DFT results

| Formula | System | Method | Remark | Result |
|---|---|---|---|---|
| two-atom system of uncharged As and Ag in free space | collision: head-on, energy: CM frame, electronic state: lowest found | scalar-relativistic ωB97M-V | not checked against measurements | r_min(E = 1 eV) 1.900 Å; r_min(E = 3 eV) 1.792 Å; r_min(E = 10 eV) 1.597 Å; r_min(E = 30 eV) 1.374 Å; r_min(E = 100 eV) 1.117 Å; r_min(E = 300 eV) 0.887 Å |
| aqueous [Cd(HO2)(H2O)5]⁺ | octahedral, singlet, ligand bound by 1 O, protonated at O; ligand, in any protonation state: peroxide | B3LYP-D4/C-PCM with 12 explicit outer waters | - | d_av(Cd–O_ligand) 2.277 Å; mean Cd–O(water) bond distance 2.368 Å; total number of HBs donated to the outer solvating waters 10; H-bond count with outer waters (solute as acceptor) 4 |